First-principles data

When a ScNb2MoC3H(001) slab (space group P4/mmm, #123) is calculated with DFT (PBEsol), the surface energy per unit area is 1.87 J m⁻². We ran r2SCAN meta-GGA on an ordered Hf0.5Zr0.5B2(11-24) slab (space group P6/mmm, #191) and found that its surface energy per unit area is 3.14 J m⁻². When the (110) surface of Rb2Sn2O3 (space group I213) is calculated with r2SCAN meta-GGA (remark: may be polar), the surface energy per unit area is 0.51 J m⁻². When the (111) surface of Mg3Sb2 (space group Ia-3) is calculated with r2SCAN meta-GGA, the surface energy per unit area is 0.43 J m⁻². We ran r2SCAN meta-GGA on the (201) surface of PbIn2S4 (space group Pnma) and found that its surface energy per unit area is 0.45 J m⁻². We ran r2SCAN meta-GGA on an In4B9Se9(100) slab (space group P-1, #2) and found that its surface energy per unit area is 0.08 J m⁻². We ran r2SCAN meta-GGA on a Cu7Al(100) slab (space group Fm-3m, #225) and found that its surface energy per unit area is 1.73 J m⁻². We ran r²SCAN+rVV10 on an AgSi2P3(101) slab (space group Imm2, #44) and found that its surface energy per unit area is 0.88 J m⁻². We ran r²SCAN+D4 on a Li4Ag2Te3(01-13) slab (space group P-3m1, #164) and found that its surface energy per unit area is 0.39 J m⁻². When a Cu4AlSi(102) slab (space group Amm2, #38) is calculated with r2SCAN meta-GGA, the surface energy per unit area is 1.31 J m⁻². We ran r²SCAN+rVV10 on a chalcopyrite CdSnAs2(211) slab (space group I-42d, #122) and found that its surface energy per unit area is 0.72 J m⁻². When the (112) surface of LuIrSi3 (space group I4mm) is calculated with r2SCAN meta-GGA, the surface energy per unit area is 1.35 J m⁻².